PBEsol ΔSCF on r2SCAN+rVV10 geometries run on hydroxylated (-111) surface of monoclinic ZrO2 with 4.5 bridging OH groups per nm², O atom (in C7H12HfNO; bonded to H and Hf, and to Zr of the surface; accepting an H bond from O) of the adsorbed product of the step O-Hf(C5H5)(NMe2)2* + H2O → O-Hf(C5H5)(NMe2)(OH)* + HNMe2 (earlier: HfCp(NMe2)3 binds at O-H and loses NMe2 as HNMe2), at a coverage of 0.75/nm² (remark: its lab check passed, but had no case like this; the product may have lower forms) finished: O 1s core ionization energy (relative to the vacuum level of the surface with no adsorbate, calibrated using one experimental peak) = 536.76 eV, ΔE_B(O 1s) relative to the substrate line = 1.93 eV
PBEsol run on monoclinic P21/c HfO2 co-doped with Ga (12.5%) and Ta (12.5%) on the cation sublattice, fully relaxed, single Hf24Ga4Ta4O64 SQS finished: orientationally averaged static dielectric constant, clamped cell = 20.0, smallest principal value of ε_r^S (static) = 16.8, intermediate principal static dielectric constant at constant strain = 20.7, largest eigenvalue of the static dielectric tensor at fixed strain = 22.6